DFT results

With PBEsol on r2SCAN+rVV10 geometries, we obtain for a shorted capacitor of polar (Pca21) Hf0.5Zr0.5O2 (001) between W(110) electrodes (8 cation planes thick, ordered alloy, bcc W strained to fit the film, abrupt single-domain model, polarization counted from cubic fluorite, with 1 O removed for each outermost cation at its top interface, polarized toward the top interface) (remark: not checked against measurements) a shift of the top interface's electron barrier from the stoichiometric interface's of -1.23 eV.